Calculated properties

DFT-PBEsol predicts that monoclinic Ba₄NaCuO₆ (barium sodium copper oxide) [C2/m] has an energy of formation of -2.12 eV per atom. DFT-r2SCAN gives tetragonal CdZnS₂ (cadmium zinc sulfide) [P-4m2] (uniaxial [001] strain of +0.8%) a volume of 22.4 Å³ per atom. DFT-PBEsol predicts that rhombohedral intermetallic BaMg₂Cu [R3m] has a bulk modulus of 27 GPa. DFT-PBEsol gives orthorhombic intermetallic Y₂RuNiZn [Imm2] a bulk modulus of 106 GPa. vdW-DF-cx predicts that La2AuAg3 [Pmm2] (at 3 GPa) has a density of states within about 0.2 eV of the Fermi level of 0.908 states/eV per atom. DFT-PBEsol gives tetragonal Sr₂NiAuN (strontium nickel gold nitride) [P4/mmm] a volume of 20.1 Å³ per atom. DFT-HSE06 predicts that tetragonal SrMgZnN₂ (strontium magnesium zinc nitride) [I4mm] has a calculated band gap of 0.87 eV. DFT-PBEsol gives MgCdInBi [Pmmm] a density of states within about 0.2 eV of the Fermi level of 0.412 states/eV per atom and a mean Fermi velocity of 9.388 10⁵ m/s. BEEF-vdW predicts that monoclinic NaLa₂TaS₆ (sodium lanthanum tantalum sulfide) [P2₁/c] has a calculated band gap of 1.33 eV. DFT-HSE06 predicts that orthorhombic intermetallic Ir₂RhAl₃ [Cmmm] (+2% (001) biaxial strain) has a lowest optical phonon at the zone centre (negative if imaginary) of 110.2 cm⁻¹. PET-MAD-S 1.6 (machine-learned potential) gives monoclinic TaWMoP₃ (tantalum tungsten molybdenum phosphide) [Cm] a volume of 14.9 Å³ per atom. DFT-r2SCAN predicts that monoclinic InGaAlN₃ (indium gallium aluminum nitride) [Cm] (+1.6% (010) biaxial strain, out-of-plane dimension fixed) has a mean distance to the nearest neighbour of 1.963 Å, a shortest distance from Al to its first shell of neighbours of 1.903 Å and a longest distance from Al to its first shell of neighbours of 1.934 Å.